Task: estimate the DFT-r2SCAN result for a MoZr₅N₆(101̄) slab [C2/m].
Answer: surface energy 1.42 J/m2

Task: estimate the an optimally tuned hybrid (PBE-based) result for AgAsO3 [C2/c].
Answer: tuned share of exact exchange at short range 42.5 % and spread of the Wannier function that it's tuned on 0.78 Å²

Q: What does r2SCAN+U give for Mn₂ErO₅ [Pbam]?
A: The density is 6.90 g/cm³ and the energy above competing phases is -38 meV/atom.
Measurements on it find a density of 6.81 g/cm³ (X-ray).

Q: What does DFT-r2SCAN give for an interstitial Cl atom in Nb₈SrO₁₄ [Pbam] (remark: may include the filling of a band)?
A: The binding energy of one added Cl atom is -2.45 eV.